First-principles data

We ran AMSET without the carriers' screening of phonons (r2SCAN's bands fitted to HSE06's, with spin-orbit coupling) on Te2Se (space group P21/c) (temperature: 300, bands: hse06, carriers: holes, doping: 19) and found that its Seebeck coefficient with 10¹⁹ holes per cm³ at 300 K by AMSET is 327 μV/K, its peak power factor with holes at 300 K by AMSET is 10.4 μW/(cm K²), its peak power factor with holes at 300 K by AMSET along the best axis is 18.7 μW/(cm K²), its ratio of the best axis's peak power factor with holes at 300 K by AMSET to the worst axis's at that doping is 30.1 and its peak figure of merit with holes at 300 K for an assumed lattice is 0.25.